Simulation summary

In7LaPt2 (No. 139) was studied in DFT-r2SCAN, where its reflectivity at 450 nm equals 55 %, its reflectivity at 550 nm equals 59 %, its reflectivity at 633 nm equals 65 % and its reflectivity at 650 nm equals 66 %. Fe2Zn (No. 63) was studied in DFT-r2SCAN, where its reflectivity at 450 nm equals 53 %, its reflectivity at 550 nm equals 54 %, its reflectivity at 633 nm equals 57 % and its reflectivity at 650 nm equals 57 %. Within DFT-r2SCAN, CuMg3Pt4 (No. 123) is found to have a reflectivity at 450 nm of 56 %, a reflectivity at 550 nm of 58 %, a reflectivity at 633 nm of 58 % and a reflectivity at 650 nm of 58 %. Ir3SiZn2 (No. 65) was studied in DFT-r2SCAN, where its reflectivity at 450 nm equals 45 %, its reflectivity at 550 nm equals 45 %, its reflectivity at 633 nm equals 47 % and its reflectivity at 650 nm equals 47 %. Au2Ga2LaSn (No. 164) was studied in DFT-r2SCAN, where its reflectivity at 450 nm equals 61 %, its reflectivity at 550 nm equals 66 %, its reflectivity at 633 nm equals 66 % and its reflectivity at 650 nm equals 66 %. Within DFT-r2SCAN, AsC2SZr4 (No. 187) is found to have a reflectivity at 450 nm of 42 %, a reflectivity at 550 nm of 38 %, a reflectivity at 633 nm of 46 % and a reflectivity at 650 nm of 48 %. Within DFT-r2SCAN, NbRh2Ta5 (No. 115) is found to have a reflectivity at 450 nm of 69 %, a reflectivity at 550 nm of 64 %, a reflectivity at 633 nm of 65 % and a reflectivity at 650 nm of 65 %. HfMg2Pt9 (No. 123) was studied in DFT-r2SCAN, where its reflectivity at 450 nm equals 69 %, its reflectivity at 550 nm equals 59 %, its reflectivity at 633 nm equals 54 % and its reflectivity at 650 nm equals 52 %. Cu3Y2Zn5 (No. 115) was studied in DFT-r2SCAN, where its reflectivity at 450 nm equals 44 %, its reflectivity at 550 nm equals 70 %, its reflectivity at 633 nm equals 78 % and its reflectivity at 650 nm equals 79 %. Ca2HfSb4Y (No. 10) was studied in r²SCAN+rVV10, where its reflectivity at 450 nm equals 27 %, its reflectivity at 550 nm equals 36 %, its reflectivity at 633 nm equals 43 % and its reflectivity at 650 nm equals 43 %. Ag4Ca2GaZn3 (No. 115) was studied in DFT-r2SCAN, where its reflectivity at 450 nm equals 76 %, its reflectivity at 550 nm equals 83 %, its reflectivity at 633 nm equals 84 % and its reflectivity at 650 nm equals 84 %. Ir2Pt4Rh3 (No. 12) was studied in DFT-r2SCAN, where its reflectivity at 450 nm equals 75 %, its reflectivity at 550 nm equals 79 %, its reflectivity at 633 nm equals 79 % and its reflectivity at 650 nm equals 79 %. NiRh2Y2 (No. 71) was studied in DFT-r2SCAN, where its reflectivity at 450 nm equals 54 %, its reflectivity at 550 nm equals 57 %, its reflectivity at 633 nm equals 55 % and its reflectivity at 650 nm equals 55 %. CuS4SnZr (No. 74) was studied in DFT-r2SCAN, where its reflectivity at 450 nm equals 31 %, its reflectivity at 550 nm equals 31 %, its reflectivity at 633 nm equals 30 % and its reflectivity at 650 nm equals 31 %. Within DFT-r2SCAN, ErGeSn (No. 63) is found to have a reflectivity at 450 nm of 49 %, a reflectivity at 550 nm of 50 %, a reflectivity at 633 nm of 56 % and a reflectivity at 650 nm of 56 %. IrNbTa2 (No. 131) was studied in DFT-r2SCAN, where its reflectivity at 450 nm equals 66 %, its reflectivity at 550 nm equals 63 %, its reflectivity at 633 nm equals 62 % and its reflectivity at 650 nm equals 62 %. CaCuLaSi3 (No. 69) was studied in DFT-r2SCAN, where its reflectivity at 450 nm equals 41 %, its reflectivity at 550 nm equals 45 %, its reflectivity at 633 nm equals 44 % and its reflectivity at 650 nm equals 44 %. In3La4Sn (No. 139) was studied in DFT-r2SCAN, where its reflectivity at 450 nm equals 58 %, its reflectivity at 550 nm equals 57 %, its reflectivity at 633 nm equals 62 % and its reflectivity at 650 nm equals 62 %. Within DFT-r2SCAN, La3Mg3Pd2Pt (No. 189) is found to have a reflectivity at 450 nm of 41 %, a reflectivity at 550 nm of 58 %, a reflectivity at 633 nm of 64 % and a reflectivity at 650 nm of 65 %. Within DFT-r2SCAN, B4RuZr (No. 55) is found to have a reflectivity at 450 nm of 45 %, a reflectivity at 550 nm of 53 %, a reflectivity at 633 nm of 51 % and a reflectivity at 650 nm of 51 %. Sc4Ni2PtZn (R-3m) was studied in DFT-r2SCAN, where its reflectivity at 450 nm equals 38 %, its reflectivity at 550 nm equals 38 %, its reflectivity at 633 nm equals 44 % and its reflectivity at 650 nm equals 46 %. GaIr2MgSc4 (No. 166) was studied in DFT-r2SCAN, where its reflectivity at 450 nm equals 39 %, its reflectivity at 550 nm equals 37 %, its reflectivity at 633 nm equals 43 % and its reflectivity at 650 nm equals 45 %. Y4SnBiSe2 (P2/m) was studied in r²SCAN+rVV10, where its reflectivity at 450 nm equals 38 %, its reflectivity at 550 nm equals 37 %, its reflectivity at 633 nm equals 35 % and its reflectivity at 650 nm equals 34 %. Within DFT-r2SCAN, SbSeZr (No. 71) is found to have a reflectivity at 450 nm of 44 %, a reflectivity at 550 nm of 45 %, a reflectivity at 633 nm of 47 % and a reflectivity at 650 nm of 48 %. Ba2Ga2Zn15 (No. 166) was studied in DFT-r2SCAN, where its reflectivity at 450 nm equals 75 %, its reflectivity at 550 nm equals 72 %, its reflectivity at 633 nm equals 73 % and its reflectivity at 650 nm equals 72 %. Within DFT-r2SCAN, AuGeSc2 (No. 11) is found to have a reflectivity at 450 nm of 47 %, a reflectivity at 550 nm of 48 %, a reflectivity at 633 nm of 49 % and a reflectivity at 650 nm of 50 %. AuScY (No. 189) was studied in DFT-r2SCAN, where its reflectivity at 450 nm equals 47 %, its reflectivity at 550 nm equals 44 %, its reflectivity at 633 nm equals 54 % and its reflectivity at 650 nm equals 55 %. 2H-NbS2 (P63/mmc) was studied in r²SCAN+rVV10, where its reflectivity at 450 nm equals 18 %, its reflectivity at 550 nm equals 29 %, its reflectivity at 633 nm equals 45 % and its reflectivity at 650 nm equals 46 %. Ag2NiO3 (P-3m1) was studied in r²SCAN+U, where its reflectivity at 450 nm equals 6 %, its reflectivity at 550 nm equals 52 %, its reflectivity at 633 nm equals 74 % and its reflectivity at 650 nm equals 76 %. Within DFT-r2SCAN, PtRhScY (No. 99) is found to have a reflectivity at 450 nm of 30 %, a reflectivity at 550 nm of 49 %, a reflectivity at 633 nm of 59 % and a reflectivity at 650 nm of 61 %. Cu6MgO8 (Fm-3m) was studied in DFT-r2SCAN, where its reflectivity at 450 nm equals 26 %, its reflectivity at 550 nm equals 29 %, its reflectivity at 633 nm equals 27 % and its reflectivity at 650 nm equals 26 %. Within DFT-r2SCAN, Y2Ir4GaSi3 (P-4m2) is found to have a reflectivity at 450 nm of 49 %, a reflectivity at 550 nm of 50 %, a reflectivity at 633 nm of 55 % and a reflectivity at 650 nm of 54 %.